With r²SCAN+U shifted to the HSE06 gap, we obtain for Sr2FeF7 [P21/c] a photon energy at which the direct absorption coefficient reaches 1 μm⁻¹ of 5.47 eV, a theoretical E_onset − Eg of 0.03 eV, a photon energy at which the direct absorption coefficient reaches 10 μm⁻¹ of 6.15 eV, an α_dir(589 nm) of 0.00 per μm and an ideal solar conversion efficiency of a 0.5 micron thick PV cell without phonon-assisted absorption of 0.0 %.

With r²SCAN+rVV10 shifted to the HSE06 gap, we obtain for monoclinic Ag2Cl2ITl [P21/m] a photon energy at which the direct absorption coefficient reaches 1 μm⁻¹ of 3.44 eV, a theoretical E_onset − Eg of 0.17 eV, a photon energy at which the direct absorption coefficient reaches 10 μm⁻¹ of 3.78 eV, an α_dir(589 nm) of 0.00 per μm and an ideal solar conversion efficiency of a 0.5 micron thick PV cell without phonon-assisted absorption of 1.7 %.